Calculated properties

r²SCANh predicts that PrY3H6 (R-3m) (remark: 4f moments left out; the magnetic order is undecided) has a magnetic moment of 0.04 μ_B/atom. r2SCAN meta-GGA gives Mo6Fe5BeB6 (Pmn2_1) a magnetic moment of 0.00 μ_B/atom. r2SCAN meta-GGA gives MoB2O6 (Pmn2_1) a magnetic moment of 0.00 μ_B/atom. r2SCAN meta-GGA gives Sr5GeAs2 (P21/c) a magnetic moment of 0.00 μ_B/atom. r2SCAN meta-GGA predicts that Fe2AlGe (Fm-3m) has a magnetic moment of 0.00 μ_B/atom. r2SCAN meta-GGA gives In2B3 (P2_1/c) a magnetic moment of 0.00 μ_B/atom. r2SCAN meta-GGA predicts that Cr2NiIn (Cmm2) has a magnetic moment of 0.00 μ_B/atom. r2SCAN meta-GGA gives YMn3AlGe (P-6m2) a magnetic moment of 0.00 μ_B/atom. r2SCAN meta-GGA gives YAuRu2O6 (Cm) a magnetic moment of 0.09 μ_B/atom. r2SCAN meta-GGA gives Ce3EuErN5 (P-1) (remark: 4f moments left out; the magnetic order is undecided) a magnetic moment of 0.84 μ_B/atom. SCAN predicts that anti-CdCl2-type Cs2O has a magnetic moment of 0.00 μ_B/atom. r2SCAN meta-GGA predicts that Cu3PS4 (Pmn2_1) has a magnetic moment of 0.00 μ_B/atom. r2SCAN meta-GGA gives ThFe10Ge2 (Immm) a magnetic moment of 1.89 μ_B/atom. r²SCAN+rVV10 gives BiScTe3 (Fddd) a magnetic moment of 0.00 μ_B/atom. r2SCAN meta-GGA predicts that TaOs (Pm-3m) has a magnetic moment of 0.00 μ_B/atom. r2SCAN meta-GGA predicts that K2Nb3SbO11 (C2/c) has a magnetic moment of 0.00 μ_B/atom. r²SCAN+rVV10 predicts that CaLa2IrO6 (P21/m) (remark: the magnetic order is undecided) has a magnetic moment of 0.00 μ_B/atom. r2SCAN meta-GGA gives MgHfO3 (Pc) a magnetic moment of 0.00 μ_B/atom. r²SCAN+rVV10 gives K4FeTe3 (P21/m) a magnetic moment of 0.00 μ_B/atom. r²SCAN+rVV10 predicts that MnPt2AsF3 (Pc) has a magnetic moment of 0.00 μ_B/atom. r2SCAN meta-GGA predicts that Tl2BaGeTe4 (I-42m) has a magnetic moment of 0.00 μ_B/atom. r²SCAN+U predicts that Sr4NiO5 (Immm) has a magnetic moment of 0.00 μ_B/atom. r²SCAN+U predicts that BaCoO2 (P3_121) has a magnetic moment of 0.00 μ_B/atom. r2SCAN meta-GGA gives V3Ni2Ge (Fd-3m) a magnetic moment of 0.87 μ_B/atom. r²SCAN+rVV10 gives Al4As2Se3 (C2) a magnetic moment of 0.00 μ_B/atom. r2SCAN meta-GGA predicts that LaRhB (R3m) has a magnetic moment of 0.00 μ_B/atom. r2SCAN meta-GGA predicts that Fe3IrCd (P4/mmm) has a magnetic moment of 1.83 μ_B/atom. r2SCAN meta-GGA gives Y2Zr4O11 (C2/m) a magnetic moment of 0.00 μ_B/atom. r2SCAN meta-GGA predicts that La2GdScRuI5 (P1) has a magnetic moment of 0.00 μ_B/atom. r2SCAN meta-GGA gives wurtzite CdO (P63mc) a magnetic moment of 0.00 μ_B/atom. r2SCAN meta-GGA gives Rh3V2O10 (P21/c) (remark: the magnetic order is undecided) a magnetic moment of 0.07 μ_B/atom. r2SCAN meta-GGA gives trirutile NiTa2O6 a magnetic moment of 0.00 μ_B/atom.